Computed values

* Rb2K2Au4SeS3 (space group Imm2, no. 44): TASK harmonic average of the effective mass of holes over crystal directions 1.052 m_e
* SrCa3Te2S2 (space group Cmmm, no. 65): r2SCAN+D3(BJ)-ATM harmonic average of the effective mass of holes over crystal directions 0.406 m_e, maximum phonon frequency at Γ (simulation cell) 268.3 cm⁻¹, energy of mixing ΔE_mix (reference states: SrCa3S4 and SrCa3Te4, both in space group Cmmm) 101.8 meV per atom
* CuHg2AlS4 (space group I-4, no. 82): DFT (PBEsol) (remark: doubtful: the gap is so narrow that the bands may be inverted) harmonic average of the effective mass of holes over crystal directions 0.144 m_e
* InSb2O4Br (space group P4/mmm, no. 123): DFT (LDA) harmonic average of the effective mass of holes over crystal directions 0.780 m_e, Voigt–Reuss–Hill shear modulus 46.84 GPa, Young's modulus (Voigt–Reuss–Hill average) 120.0 GPa, C11 191.6 GPa, C12 125.7 GPa
* Al3PAsSb (space group C222_1, no. 20): DFT (PBEsol) harmonic average of the effective mass of holes over crystal directions 0.288 m_e, Voigt–Reuss–Hill shear modulus 37.00 GPa, Young's modulus (Voigt–Reuss–Hill average) 94.19 GPa, Poisson's ratio (Voigt–Reuss–Hill average) 0.273, Vickers hardness (empirical model) 5.587 GPa
* AgScGeS4 (space group I-4, no. 82): DFT (r2SCAN) harmonic average of the effective mass of holes over crystal directions 2.021 m_e
* In2GaAlSb4 (space group P-4m2, no. 115): mTASK harmonic average of the effective mass of holes over crystal directions 0.111 m_e
* Zn7S3SeTe3 (space group R3m, no. 160): DFT (r2SCAN) harmonic average of the effective mass of holes over crystal directions 0.311 m_e
* Cd4ZnHgSe6 (space group Cm): SG4 (remark: doubtful: the gap is so narrow that the bands may be inverted) harmonic average of the effective mass of holes over crystal directions 0.075 m_e
* Ag2HgSiS2Se2 (space group C2): DFT (r2SCAN) harmonic average of the effective mass of holes over crystal directions 0.963 m_e
* Zn3AsBr2Cl (space group Pm, no. 6): DFT (r2SCAN) harmonic average of the effective mass of holes over crystal directions 0.332 m_e, maximum phonon frequency at Γ (simulation cell) 298.8 cm⁻¹, energy of mixing ΔE_mix (reference states: Zn3AsCl3 and Zn3AsBr3, both in space group Pm) -3.116 meV per atom
* Ag2Al2TeS3 (space group C2): DFT (r2SCAN) (remark: doubtful) harmonic average of the effective mass of holes over crystal directions 1.369 m_e
* GaAl3PSb3 (space group Pm, no. 6): DFT (r2SCAN) (remark: doubtful) harmonic average of the effective mass of holes over crystal directions 0.312 m_e
* Rb2InScS4 (space group P-3m1, no. 164): DFT (r2SCAN) (remark: doubtful) harmonic average of the effective mass of holes over crystal directions 0.627 m_e
* SnCdHg3S5 (space group R3m): rSCAN (remark: doubtful) harmonic average of the effective mass of holes over crystal directions 0.299 m_e
* Sr2Ca4TeSe5 (space group C2, no. 5): AM05 harmonic average of the effective mass of holes over crystal directions 0.395 m_e